MgCd$_{2}$ZnSSe$_{3}$ (Pm, monoclinic) by PET-OMAD-S (machine-learned potential) -> E$_{f}$ -0.75 eV per atom
chalcopyrite CdSiSb$_{2}$ by r2SCAN meta-GGA -> hole effective mass (harmonic mean over directions) 0.091 m0
CuAu-ordered CuInS2 (P-4m2) by HSE06 hybrid DFT -> computed minimum direct band gap 1.159 eV [experiment: CuInS2 (chalcopyrite, I-42d): band gap = 1.53 eV (300 K)]
NbAg$_{5}$ (P4/mmm, tetragonal) by r2SCAN meta-GGA -> softest optical mode frequency at q = 0 (negative if unstable) 51.68 1/cm
Au$_{2}$AgNiIn$_{2}$ (C2, monoclinic) by PET-OMat-S (machine-learned potential) -> V/N 18.8 Å³/atom
Sc$_{3}$CoIn$_{2}$ (P4/mmm, tetragonal), ε$_{biax}$ = +2.4% in the (110) plane by DFT (PBEsol) -> unit-cell edge length a 3.209 Å, c 11.57 Å, density 5.906 g/cc, average nearest-neighbor distance ⟨d$_{NN}$⟩ 2.870 Å, shortest Co nearest-neighbour distance 2.677 Å, largest Co–ligand distance in the first coordination shell 2.759 Å
Ca6Si2O (Fm-3m) by DFT (PBEsol) -> isotropic shear modulus μ (Hill approximation) 40.91 GPa, Young's modulus (Voigt–Reuss–Hill average) 95.30 GPa, elastic tensor component C$_{11}$ 96.42 GPa, elastic tensor component C$_{12}$ 22.87 GPa, elastic tensor component C$_{44}$ 43.92 GPa, Poisson's ratio ν$_{H}$ in the Hill approximation 0.165
1T-VSe$_{2}$, +1.6% biaxial strain in (0001), no Poisson relaxation by HSE06+D3(BJ) -> D(E) averaged from about 0.2 eV below to about 0.2 eV above E$_{F}$ 0.180 states/eV per atom, spin polarisation of the electronic states near the Fermi level 84.69 %, highest spin moment of any atom 1.300 Bohr magnetons, strain energy E$_{s}$ 4.817 meV per atom, avg. in-plane stress (+ = tension) 2.428 GPa
Rb4Au4Se2TeS (Imm2), at 6 GPa by r2SCAN meta-GGA -> largest Te–ligand distance in the first coordination shell 2.566 Å, volume change -20.28 %
Sr2RuGa (R3m) by rev-vdW-DF2 -> softest optical mode frequency at q = 0 (negative if unstable) 73.40 1/cm
Mg2PtCu (P4/mmm) by DFT (PBEsol) -> bulk modulus B 104 GPa
LiO$_{2}$Cl (Cmcm, orthorhombic) by HSE06+D3 -> softest optical mode frequency at q = 0 (negative if unstable) 51.30 1/cm